Simulation summary

1. amorphous Al2O3 with 7.2 OH per nm², reaction O-H* + WF6 → O-WF5* + HF at a full inhibitor layer of acetic acid (bound by AcOH + OH* → C2H3O2* + H2O; 5.4 per nm²), 1.11 nm² cell, gas at 10 Pa: transition-state theory on r2SCAN+rVV10 (remark: not checked against measurements; an unconfirmed saddle; one patch of a glass that a learned potential made; the reference layer relaxed to a lower form; the slab has a lower form; with estimated vibrations) log10 of the net turnover frequency in s⁻¹ at 250 °C, neglecting competing reactions -19.8, log10 of the net turnover frequency in s⁻¹ at 400 °C, neglecting competing reactions -15.5, log10 of the net turnover frequency in s⁻¹ at 550 °C, neglecting competing reactions -12.8
2. lanthanum atom replacing tungsten in a free-standing 2H-WS2 monolayer: rev-vdW-DF2 (remark: a lower bound, as the guest's own compounds aren't counted; not checked against measurements) formation energy when neutral (W-rich, with La from double-hcp La) 2.44 eV, formation energy when neutral (S-rich, with La from double-hcp La) -0.05 eV
3. a free-standing (112) film of 8 cation layers cut from tetragonal (P42/nmc) Hf0.5Zr0.5O2, indexed on a 3.6 × 3.6 × 5.2 Å cell, Hf and Zr in alternate planes, with 1 × (O replaced by 2 F) on each face per 37 Å² cell: HSE06 on r2SCAN+rVV10 geometries (remark: not checked against measurements; the film left that phase as it relaxed, and what it became depends on the search) area-normalized excess energy ΔE/2A (average of both faces, relative to the crystal and free HF and H2O at 0 K) 0.052 J/m^2, ΔE vs. bulk m-phase (P21/c) and free HF and H2O at 0 K 139.6 meV per cation, magnitude of the vacuum-level step across the film 0.01 eV
4. 4H-silicon carbide, interstitial silicon (Si(i)), 4H polytype, charge +2, C3v symmetry: r2SCAN mean Si–C distance (defect Si to 3 C neighbours) 1.856 Å, net spin magnetic moment 0 μ_B
5. P42/nmc ZrO2 containing 6.25 cation% Si and non-compensating O vacancies on 3.12% of the O sublattice, stress-free, one quasi-random Zr30Si2O62 cell: LDA (remark: not checked against measurements) mean optical dielectric constant 5.99
6. o-hafnia (space group Pca21), strontium-for-hafnium substitution (Sr(Hf)), in its lowest form at each charge: HSE06 (remark: not checked against measurements) V_rel (q = -2, EF = VBM) 14.9 Å³, ΔV_rel (q = -2, EF = EC) 12.1 Å³, gradient of formation energy against tensile biaxial strain, (001) plane, charge -2, p-type limit (EF at VBM) -269 meV/%, strain derivative of the defect formation energy under uniaxial tension along [100], charge state -2, Fermi level at the VBM -37 meV/%
7. In-Ga-Zn oxide (amorphous, 3:1:1 metal atomic ratio), O atom (bonded to 4 In; 3.54 Å from the defect) at an O vacancy holding two H (charge 0; as two H on metals; the missing O was bonded to 3 In; nearest metals In at 2.0 Å, In at 2.2 Å, In at 2.5 Å, Zn at 2.6 Å and In at 3.6 Å): HSE06 on r2SCAN geometries (remark: such values missed their lab check; a learned potential made the glass; the sign means little, as η is near 1) ¹⁷O QCC (C_Q) -2.51 MHz
8. amorphous SiO2 with 4.1 OH per nm², band of the C-H stretch of CH3 bonded to N (one mode per cell) at the reacting site after the step O-H* + SiMe3(NMe2) → O-SiMe2(NMe2)* + CH4, 1.5 nm² cell: rev-vdW-DF2 (remark: not checked against measurements; one small patch, and a learned potential made the glass; the product may have lower forms) integrated IR absorption intensity per cell, polarised along the surface normal 1.2 km/mol
9. one Re atom on free-standing graphene with a divacancy whose 4 rim atoms each carry one H: r2SCAN+rVV10 (remark: this method missed its lab check; a lower state that displaces an atom of the sheet isn't counted) energy at the most stable site relative to bulk Re 5.11 eV, relative energy of the deepest site (zero: adatom on pristine sheet) -2.69 eV
10. In-Ga-Zn oxide (amorphous, 1:1:2 metal atomic ratio), O atom (bonded to 1 In and 3 Zn; 3.18 Å from the defect) at an O vacancy (charge +2; the missing O was bonded to 2 In and 2 Zn; nearest metals Zn at 2.0 Å, In at 2.4 Å, In at 2.4 Å, Zn at 3.0 Å and Ga at 3.4 Å): r2SCAN (remark: such values missed their lab check; a learned potential made the glass; includes a lasting rearrangement of the glass) ¹⁷O QCC (C_Q) 2.37 MHz, quadrupolar asymmetry 0.70
11. (11-1)/(-1-15) asymmetric tilt interface between two fcc Au grains in the Σ3 misorientation about [1-10]: r2SCAN + Landauer transport (remark: this method missed its lab check; a lower structure may exist) RA 0.236 fΩ m², 1 − T̄ for electrons incident from the (11-1) grain (T̄ = mean transmission probability) 15.3 %, 1 − T̄ for electrons incident from the (-1-15) grain (T̄ = mean transmission probability) 18.5 %, Landauer conductance divided by cross-sectional area 0.7161 ×10¹⁵ S/m²
12. Si0.5Ge0.5(100)(2×1) with one Cl per dimer atom, etch step (*Ge)(*GeCl)(*Si)SiCl → the surface without it + SiCl2(g) (SiCl2 leaving, with its neighbour's Cl), 1.22 nm² cell: HSE06-D3(BJ)//r2SCAN+rVV10 (remark: r2SCAN+rVV10 missed its lab check on barriers; a lower path may exist; for the first to leave a perfect terrace; one random arrangement of the alloy; the products lie above the transition state; the saddle covers only part of the step) energy barrier 3.32 eV
13. amorphous In-Ga-Zn oxide (In:Ga:Zn = 1:3:6), O atom (bonded to 1 Ga and 3 Zn; 3.23 Å from the defect) at an O vacancy (charge 0; the missing O was bonded to 1 Ga and 3 Zn; nearest metals Ga at 1.6 Å, Zn at 1.6 Å, Zn at 1.9 Å, Zn at 2.5 Å and Zn at 3.3 Å): HSE06 on r2SCAN geometries (remark: such values missed their lab check; a learned potential made the glass; the sign means little, as η is near 1) ¹⁷O QCC (C_Q) 3.45 MHz
14. the gas-phase silylation Nb(CH3)3Cl2 + SiH4 → Nb(SiH3)(CH3)2Cl2 + CH4: transition-state theory with Eckart tunneling on PW6B95-D3(BJ)//ωB97X-D3(BJ) (remark: not checked against measurements) log10 k at 100 °C (high-pressure limit, k in cm³ molecule⁻¹ s⁻¹) -28.2, log10 k at 200 °C (high-pressure limit, k in cm³ molecule⁻¹ s⁻¹) -25.1, log10 k at 300 °C (high-pressure limit, k in cm³ molecule⁻¹ s⁻¹) -23.0, log10 k at 400 °C (high-pressure limit, k in cm³ molecule⁻¹ s⁻¹) -21.5
15. Me-amd adsorbed on Al-terminated RuAl(100), Me-amd: N,N'-dimethylacetamidinate: rev-vdW-DF2 q_ads (Bader) -1.01 e, change in work function due to adsorption of one adsorbate per 1.07 nm² -0.70 eV, harmonic ν_max of the adsorbate 3062 cm-1
16. Si(100)-(2×1), with one H on each dimer atom, gain peak (mostly the antisymmetric C-H stretch of CH3 bonded to N; the higher in wavenumber of 2 such) in the infrared difference spectrum (after less before, reacting groups only, field normal to the surface, 20 cm-1 line width) of the step Si-H* + HfCp(NMe2)3 → Si-Hf(C5H5)(NMe2)2* + HNMe2, 1.2 nm² cell: r2SCAN+rVV10 (remark: not checked against measurements; this method's intensities are noisy on Si and Ge, and weak ones by twofold or more; the product may have lower forms) IR intensity gained per cell (single-line equivalent at equal height) 2.8 km/mol
17. single Cu adatom on one layer of pseudomorphic Mo on Ta(110): r2SCAN+rVV10 (remark: the added element's arrangement is assumed) closest Mo separation at the energetically most favourable adsorption site 2.50 Å, height above the topmost atom of the clean surface at the most stable adsorption site 1.75 Å, q_Bader at the most stable adsorption site -0.32 e, abs(μ_spin) on the adatom (Hirshfeld, lowest site) 0.00 μ_B
18. adsorbed Mo(CO)6 on clean Cu2O(111), coverage 0.81 per nm², intact: r2SCAN+rVV10 (remark: partly dissociated, with a bond stretched by over 18%; a bond of the surface opens) adsorbate net charge from Bader analysis 0.10 e, vacuum level shift upon adsorption 0.07 eV
19. 1H-MoS2 monolayer, free-standing, with one top-side S point vacancy and one Fe atom, where it lands from below: r2SCAN+rVV10 (remark: this method missed its lab check) h above the central plane of the sheet -2.83 Å
20. gaseous LaCl3(NH3), name: amminetrichlorolanthanum: ωB97M-V//ωB97X-D3(BJ) La 5d AO contribution to the excess-electron MO (optimized anion) 40 %, La 6s AO contribution to the excess-electron MO (optimized anion) 36 %, contribution from outside the free atoms' occupied shells to the extra electron's orbital in the optimised anion 19 %, r_rms (added-electron orbital, anion at its optimized geometry) 2.6 Å
21. diamond (carbon), nitrogen at a substitutional site (N(C)), in its lowest form at each charge: r2SCAN minimum eigenvalue of the elastic dipole tensor P(q = -1), electron chemical potential at the VBM (positive for a defect that expands the host) -4.5 eV, P2 (principal elastic dipole components ordered P1 ≤ P2 ≤ P3, positive = expansive), q = -1, EF = E_VBM -4.5 eV, highest principal component of the elastic dipole tensor, P_max (charge state -1, Fermi level at the valence band maximum, positive for expansion of the host) 29.4 eV
22. wurtzite ZnO:Y with 8.33% cation-site substitution and 4.17% of cation sites vacant for charge compensation, stress-free, one quasi-random Zn42Y4O48 cell: HSE06 (remark: not checked against measurements) stiffened longitudinal acoustic velocity along c 5.24 km/s
23. wurtzite AlN:Hf with 6.25% cation-site substitution and 2.08% of cation sites vacant for charge compensation, (0001) film at -2% biaxial strain, one quasi-random Al44Hf3N48 cell: PBEsol (remark: not checked against measurements) stiffened longitudinal acoustic velocity along c 9.72 km/s
24. dissociation step *CHCHCH → *C2H2 + *CH on the (110) facet of Mo: harmonic transition-state theory on RPBE//rev-vdW-DF2 log10 k_fwd (s⁻¹) at 200 °C 11.4, log10 k_fwd (s⁻¹) at 300 °C 11.6, log10 k_fwd (s⁻¹) at 400 °C 11.9, log10 of the reverse rate constant in s⁻¹ at 300 °C, per site at unit coverages 0.6
25. Ga2Pt2Ba (space group P21/c), r2SCAN structure, axes b < c < a: PBEsol + Boltzmann transport with a constant mean free path (remark: the same calculation in r2SCAN missed its lab check; a component's sign depends on the scattering that is assumed; so anisotropic that a polycrystal's value can lie far from the mean) directional mean of the ordinary Hall coefficient for ωcτ ≪ 1 at 295 K (RH < 0 for electrons) 4.66 ×10⁻¹⁰ m³/C
26. bare W(110), Hf atom (in C10H10Hf; bonded to 8 C, and to 4 W of the surface) of reacted HfCp2Me2 (split into C10H10Hf (on W) and 2 × CH3 (on W)), coverage 0.88 per nm²: r2SCAN ΔSCF on r2SCAN+rVV10 geometries (remark: not checked against measurements; other products may be lower; less sure for a transition metal in a compound) core-level Hf 4f7/2 binding-energy shift (relative to Hf bonded to 12 C in gaseous HfCp2Me2, after adding the adsorbate-free surface's work function) -1.25 eV, initial-state part of the Hf 4f7/2 shift (relative to Hf bonded to 12 C in gaseous HfCp2Me2, after adding the adsorbate-free surface's work function) 1.59 eV, final-state (screening) part of the Hf 4f7/2 shift (relative to Hf bonded to 12 C in gaseous HfCp2Me2, after adding the adsorbate-free surface's work function) -2.84 eV
27. monoclinic (P21/c) ZrO2 with Be on 3.12% of the cation sites and compensating vacancies on 1.56% of the O sites, clamped to the polar phase's (111) plane at +2% biaxial strain, in its own lowest orientation, one quasi-random Zr31BeO63 cell: LDA (remark: not checked against measurements) computed E_gap (counting any defect levels) 3.53 eV
28. beta-Si3N4 (space group P63/m), interstitial H, net spin 1 μB at charge 0 and 0 μB at charge -1, in a metastable form at charge 0: HISS (remark: one charge is never the lowest (negative U); such values missed their lab check) PL band width W(0 K) for electron capture by the 0 state 0.88 eV
29. [Cu(C3H3NS)(H2O)5]²⁺ dissolved in water, octahedral, doublet, ligand bound by 1 ring N; ligand, in any protonation state: thiazole: ωB97M-V/SMD//B3LYP-D4 with no outer waters IAO charge on Cu 1.45 e, intrinsic atomic orbital charge on the thiazole ligand 0.16 e, mean IAO fragment charge per aquo ligand 0.08 e, net atomic charge of the most positive H from IAO population analysis 0.440 e, spin population on Cu 0.78
30. hydroxylated anatase TiO2(001), with 4.7 terminal OH per nm², etch step HCl(g) → Cl (on 1 Ti) + H (on 1 O) (HCl splitting its H-Cl bond, starting over Ti and O), 1.28 nm² cell: ωB97M-V//r2SCAN+rVV10 (remark: not checked against measurements; other bonds change too) net energy change ΔE from infinitely separated reactants to the lowest-energy product structure found for the same dissociation (whether or not bonded as in the equation) -0.69 eV
31. wurtzite Al0.67Sc0.33N alloyed with La at 16.7% of the cation sites, (0001) film at -2% biaxial strain, one quasi-random Al24Sc16La8N48 cell: r2SCAN+rVV10 effective coordination number of nitrogen 3.4, mean bond length at N sites 1.977 Å
32. amorphous In-Zn-O with In:Zn = 1:2, In atom (neighbours O at 2.09, 2.09, 2.10, 2.15 and 2.33 Å; nearest metal Zn at 3.11 Å; 4.37 Å from the defect) at an O vacancy (charge +1; the missing O was bonded to 4 In; nearest metals In at 1.9 Å, In at 2.0 Å, In at 2.5 Å, Zn at 2.9 Å and In at 3.0 Å): LAK on r2SCAN geometries (remark: not checked against measurements; a learned potential made the glass; it may ionize in a larger cell; the isotropic part lacks core polarization; this form is never the stable one in HSE06) isotropic hyperfine constant A_iso of ¹¹⁵In 25.2 MHz, ¹¹⁵In HFCC (smallest-magnitude principal component) 24.6 MHz, principal hyperfine parameter Aii of ¹¹⁵In (second largest in magnitude) 24.8 MHz, ¹¹⁵In hyperfine interaction along the principal axis of strongest coupling 26.1 MHz